First-principles data

| Crystal | Symmetry | System | Theory | Result |
|---|---|---|---|---|
| TiNi₆Sb | P4/mmm, no. 123 | - | MACE-MPA-0 (machine-learned potential) | polycrystalline shear modulus in the Voigt-Reuss-Hill approximation 81.61 GPa; Hill-averaged Young's modulus 211.4 GPa; elastic constant C11 272.8 GPa; elastic constant C12 127.0 GPa; elastic constant C13 127.2 GPa; elastic constant C33 240.5 GPa |
| C₁₁H₆ClO₃P | P1̄, no. 2 | at 1.5 GPa | r2SCAN+D3(BJ) | lowest optical phonon frequency at Γ (imaginary shown as negative) 45.44 cm^-1 |
| La₃CeCu₂O₈ | Amm2, no. 38 | at 2 GPa | BEEF-vdW | spin polarisation of the electronic states near the Fermi level 20.33 %; maximum local spin moment 0.185 Bohr magnetons |
| SnPt3S8 | C2/m | - | HSE06 | computed bandgap 1.68 eV |